Calculated properties

We ran optB88-vdW on Mg2Cu3In (Cmmm) (remark: doubtful: it includes the strain energy of another functional's geometry) and found that its formation energy per atom is -0.1 eV/atom.
When Hf3 N1 Ta1 (#221) is calculated with GGA-PBEsol, the formation energy per atom is -0.8 eV/atom.
We ran r²SCAN on N2 V1 W2 Zr1 (#38) and found that its formation energy per atom is -0.6 eV/atom.
We ran GGA-PBEsol on In1 Nb1 Ta2 (#123) and found that its formation energy per atom is 0.0 eV/atom.
We ran HSE on Cd1 Mg1 S1 Se2 Zn1 (#9) and found that its formation energy per atom is -1.0 eV/atom.
We ran r²SCAN on Ba1 I1 Se1 (#71) and found that its formation energy per atom is -1.9 eV/atom.
We ran r²SCAN on Al2 Ga1 In2 Sb5 (#160) and found that its formation energy per atom is -0.2 eV/atom.
When Al1 S1 Se2 Te1 Tl1 Zn1 (#1) is calculated with GGA-PBEsol, the formation energy per atom is -0.5 eV/atom.
When Rh5 Sb3 (#65) is calculated with HSE, the formation energy per atom is -0.5 eV/atom.
We ran GGA-PBEsol on emplectite CuBiS2 and found that its formation energy per atom is -0.3 eV/atom. Measurements on it find a formation enthalpy of -138.2 kJ/mol (298 K, EMF).
When P4 Sn1 Tl2 Zn1 (#121) is calculated with LDA (remark: doubtful: it includes the strain energy of another functional's geometry), the formation energy per atom is 0.0 eV/atom.
We ran WC on Ag4 Br2 Cl1 I1 (#82) and found that its formation energy per atom is -0.4 eV/atom.
When As3 Bi1 Pd4 Zr3 (#23) is calculated with HSE, the formation energy per atom is -0.9 eV/atom.
We ran rMS-RPBEl on Al2 Pd1 Se4 (#121) and found that its formation energy per atom is -0.5 eV/atom.
When Ga1 In1 Na2 Se4 (#82) is calculated with GGA-PBEsol, the formation energy per atom is -0.8 eV/atom.
We ran PET-OMat-S+D3(BJ) (machine-learned potential) on As1 In4 P3 (#215) and found that its formation energy per atom is -0.2 eV/atom.
We ran SevenNet-l3i5 (machine-learned potential) on C1 Sn9 (#160) and found that its formation energy per atom is 0.3 eV/atom.
When Al1 Li1 Pt1 Ti1 (#216) is calculated with RPA@r²SCAN, the formation energy per atom is -0.9 eV/atom.
We ran GGA-PBEsol on Ag2 Ga1 La1 S4 (#82) and found that its formation energy per atom is -0.8 eV/atom.
We ran r²SCAN on BaCoPtP2 (I-4m2) and found that its formation energy per atom is -0.9 eV/atom.
We ran vdW-DF-C09 on Ta2Ni3Rh (R-3m) and found that its formation energy per atom is -0.3 eV/atom.
When Mn1 Ti3 (#71) is calculated with HSE, the formation energy per atom is 0.2 eV/atom.
When Al1 Ti1 Zn1 (#187) is calculated with SevenNet-l3i5 (machine-learned potential), the formation energy per atom is -0.4 eV/atom.
We ran HSE on Bi1 K1 Nb2 O6 (#99) and found that its formation energy per atom is -2.1 eV/atom.